First-principles data

formula  symmetry  case  expt.  method  remark  result
NaLiCuF6  P312  (11-20) surface, 5.0 Å film  -  LDA  doubtful  work function 8.51 eV
AlSiO$_{3}$  P-31m  -  -  r²SCAN  -  elastic constant C44 63.67 GPa; Poisson's ratio (Hill average) 0.257; longitudinal speed of sound in a polycrystal 9.650 km/s; transverse speed of sound in a polycrystal 5.518 km/s; elastic Debye temperature 827.2 K
In$_{5}$NP$_{4}$  R3m  (11-20) surface plane, film thickness 8.1 Å  -  LDA  -  electron affinity 4.64 eV
CdCN$_{2}$  I-42d  (110) surface plane, film thickness 10.3 Å  -  GGA-PBEsol  -  surface energy 0.30 J/m²
Al7P5As2  Cm  neutral P-on-Al antisite (site 2 of 7), 42-atom cell  -  revTPSS  -  net spin moment of the cell 0.000 μB; largest spin moment on one atom 0.000 μB
In$_{3}$Pt$_{2}$Y$_{2}$  C2/m  -  -  PET-OMAD-S (machine-learned potential)  without LO-TO splitting  highest zone-center phonon frequency 171 cm⁻¹
NbCsP$_{2}$O$_{8}$  C2/m  Br dopant on an O site (site 3 of 3), 1 in every 24 substituted  -  DD-RSH-CAM  doubtful  calculated widest gap near the Fermi level 4.128 eV
CoIrGe$_{2}$  P4/mmm  -  -  PET-OMat-S (machine-learned potential)  -  bulk modulus 157 GPa
AuInAs$_{2}$  C2/m  (010) surface plane, film thickness 3.7 Å  -  HSE06  -  ionization potential 4.72 eV
Li2InGaSe4  I-4  -  -  r²SCAN  -  lattice constant a 5.930 Å; lattice constant c 11.29 Å
Zr$_{3}$CN$_{2}$  P-6m2  O dopant on a C site, 1 in every 6 substituted  -  HSE06  -  density of states within about 0.4 eV of the Fermi level 0.216 states/eV per atom
ordered Ta$_{0.5}$Nb$_{0.5}$VN$_{2}$  P-6m2  Hf dopant on a Ta site, 1 in every 4 substituted  -  PBEsol+DMFT  -  largest lasting moment of a d shell in the paramagnet 0.132 μB; largest instantaneous moment of a d shell 1.700 μB
Ti6Al2C  Fm-3m  (111) surface, 9.4 Å film  -  LDA  -  net magnetic moment 0.15 μB per atom
MoNb$_{2}$  I4/mmm  (100) surface plane, film thickness 8.0 Å  -  r²SCAN  -  mean distance to the nearest neighbour 2.666 Å; distance between the film's outermost nuclei 6.282 Å; shortest distance between two atoms 2.614 Å
Ru$_{2}$CaAs$_{2}$  I4/mmm  (100) surface plane, film thickness 6.2 Å  -  MGGAC  -  work function 4.18 eV
Cu  Fm-3m  Co at a substitutional site, 12.5% Co-doped  -  TPSS  -  density of states within about 0.4 eV of the Fermi level 0.513 states/eV per atom; spin polarisation near the Fermi level -39.89 %; net spin moment of the cell 1.291 μB; largest spin moment on one atom 1.426 μB
RhZrAs  P31m  neutral As-site vacancy (next to 3 Rh and 6 Zr), 27-atom cell, chemical potentials of the pure elements  -  r2SCAN+rVV10  doubtful: it includes the strain energy of another functional's geometry  formation energy 4.20 eV
PbThRb$_{2}$S$_{4}$  P2/m  neutral Th-site vacancy, 32-atom cell, chemical potentials of the pure elements  -  GAM  doubtful: it includes the strain energy of another functional's geometry  formation energy 8.85 eV
FeAs$_{4}$  C2/m  (001) surface plane, film thickness 9.3 Å  -  LDA  -  density of states within about 0.2 eV of the Fermi level 0.585 states/eV per atom
Y2NO  R-3m  (11-20) surface, 10.2 Å film  -  HISS  -  density of states within about 0.2 eV of the Fermi level 0.221 states/eV per atom
SnNi$_{2}$U$_{2}$  P4/mbm  -  -  r²SCAN  -  volume 18.5 Å³ per atom
ilmenite-type MnNaCl$_{3}$  -  -  formation enthalpy -214.5 kcal/mol (298 K, solution calorimetry)  SCAN  doubtful: it includes the strain energy of another functional's geometry  formation energy -1.79 eV per atom
ordered Sn$_{0.2}$Si$_{0.8}$  Cm  neutral Si antisite on the Sn site, Sn-rich limit, 30-atom supercell  -  vdW-DF3-opt1  doubtful: it includes the strain energy of another functional's geometry  formation energy -0.44 eV
Fe2Ir5Ni2  C2/m  (110) surface, 10.6 Å film  -  r²SCAN  not the ground state  net magnetic moment 1.01 μB per atom
DyCuSn  P63mc  -  -  PBEsol+U  -  calculated band gap 0.00 eV
SnTiHf$_{2}$S$_{8}$  C2/m  two-dimensional (2D) nanosheet, thickness of 2 layers  -  rVV10  -  hole mass (harmonic mean over directions) 0.343 m_e
AuNb$_{8}$  I4/mmm  (110) surface plane, film thickness 13.7 Å  -  GGA-PBEsol  -  density of states within about 0.2 eV of the Fermi level 1.139 states/eV per atom
IrLa$_{2}$Ca$_{2}$  P2/m  Pt dopant on an Ir site, 1 in every 6 substituted  -  GGA-PBEsol  -  density of states within about 0.4 eV of the Fermi level 0.993 states/eV per atom
Sr$_{3}$NBi  Pm-3m  -  -  GGA-PBEsol  -  calculated gap between filled and empty levels 0.196 eV
Na2AuSn3  P63/mmc  In substituting for Na (6-fold site), 1 in 8  -  HSE06  -  calculated gap between filled and empty levels 0.000 eV
Ni$_{4}$Rh  I4/m  (101) surface plane, film thickness 9.0 Å  -  GGA-PBEsol  -  work function 4.82 eV
ordered Rb$_{0.5}$Li$_{0.5}$Br  P4/nmm  (001) surface plane, film thickness 9.6 Å  -  PBEsol+D3(BJ)  -  ionization potential 5.70 eV